First-principles data

| crystal | symmetry | theory | formation energy per atom [eV atom⁻¹] |
|---|---|---|---|
| LaYFe4 intermetallic | F-43m | DFT (r2SCAN) | 0.14 |